Compound; Case; Theory; Remark; Result
fluorinated w-ZnO(10-10) (11.9 F/nm²); ligand transfer F* + GeCl4 → Cl* + GeFCl3, which hands Cl to a top Zn atom (originally bonded to 4 F and 1 O), periodic surface cell, 1.34 nm² in area; r2SCAN+rVV10; the surface is metastable, as it has a lower form; "ZPE correction to the activation energy from the adsorbed state 0.00 eV; change in zero-point energy from the separated reactants to the transition state 0.01 eV; zero-point correction to the adsorption energy before reaction 0.02 eV; ΔE_ZPE for the reaction, from isolated reactants to isolated products 0.00 eV"
OH-terminated SiO2(101) (α-cristobalite, single silanols, 4.9 OH nm⁻²); "etch step (*O)2SiF2 + CH3F(g) → (*O)SiF3 + *OCH3 (CH3F breaking the Si-O back bond; once the site has reacted with 1 HF), simulation box with 1.63 nm² in-plane area"; r2SCAN+rVV10; -; "zero-point energy correction to the barrier relative to the adsorbed reactant -0.06 eV; vibrational zero-point correction to the saddle-point energy relative to the infinitely separated reactants -0.02 eV; ZPE correction to the reactant adsorption energy 0.04 eV; ΔE_ZPE for forming the product from the separated reactants 0.08 eV"
β-Si3N4(0001) terminated with 6.0 NH2 and 6.0 NH groups per nm²; reaction N-H* + Ti(OiPr)4 → N-Ti(OiPr)3* + iPrOH (first ligand exchange), slab model with a 1.50 nm² lateral cell; r2SCAN+rVV10; -; "ZPE correction to the activation barrier, relative to the adsorbed state -0.13 eV; ZPE contribution to the saddle-point energy relative to the separated reactants -0.10 eV; zero-point energy correction to the adsorption energy before reaction 0.03 eV; change in zero-point energy from the separated reactants to the separated products -0.01 eV"
Ge(100)-2×1 covered by OH and H (one each per dimer), same-side OH arrangement along the dimer row; reaction O-H* + MoO2Cl2 → O-MoO2Cl* + HCl (first ligand exchange), slab model with a 1.28 nm² lateral cell; r2SCAN+rVV10; -; "ZPE correction to the activation barrier, relative to the adsorbed state -0.15 eV; ZPE contribution to the saddle-point energy relative to the separated reactants -0.10 eV; zero-point energy correction to the adsorption energy before reaction 0.05 eV; change in zero-point energy from the separated reactants to the separated products -0.11 eV"